DFT (LDA) gives the Ge3SSeTe(010) surface (Cm) (8.0 Å film) an EA of 4.13 eV. DFT-PBE predicts that a bismuth-for-zirconium substitution (Bi_{Zr}) (site 2 of 2) in ordered Hf0.25Zr0.5Ti0.25N (Pmm2) (25% Bi) has a density of states N(E) averaged over approximately EF ± 0.4 eV of 0.397 states/eV per atom. DFT-PBE predicts that the CMo2NTa2(100) surface (I-4m2) (6.5 Å film) (remark: doubtful: it includes the strain energy of another functional's geometry) has a surface energy per unit area of 2.14 J/m2. optB88-vdW predicts that the ordered In0.8Ga0.2Sb(100) surface (I-4m2) (9.3 Å film) (remark: doubtful: it includes the strain energy of another functional's geometry) has a surface energy per unit area of 0.47 J/m2.